Within r²SCAN, a pair made of a substitutional vanadium impurity at the silicon site and interstitial hydrogen in 4H-silicon carbide (k configuration on the Si sublattice, M(q = -1) = 1 μ_B, M(q = -2) = 2 μ_B) (remark: such values missed their lab check) is found to have a luminescence band width at 0 K for capture of a hole by the defect with charge -2 of 0.39 eV.
A substitutional nitrogen impurity at the oxygen site (N_O) in bixbyite yttria (total magnetic moment 2 μB for q = +3 and 1 μB for q = +2) was studied in HSE (remark: it has rearranged away from the named sites; one charge is never the lowest (negative U); such values missed their lab check), where its luminescence band width at 0 K for capture of an electron by the defect with charge +3 equals 0.57 eV.
Within r²SCAN, a substitutional gold impurity at the aluminum site (Au_Al) in alpha-aluminum oxide (R-3c, no. 167) (total magnetic moment 1 μB for q = -1 and 0 μB for q = -2) (remark: such values missed their lab check) is found to have a luminescence band width at 0 K for capture of an electron by the defect with charge -1 of 0.60 eV.
The magnesium–vacancy pair (Mg_C–V_C) in C (carbon) (Fd-3m, no. 227) (total magnetic moment 1 μB for q = +1 and 0 μB for q = 0) was studied in r²SCAN (remark: the spin is unsure; may be a broken-symmetry spin state; such values missed their lab check), where its luminescence band width at 0 K for capture of an electron by the defect with charge +1 equals 0.22 eV.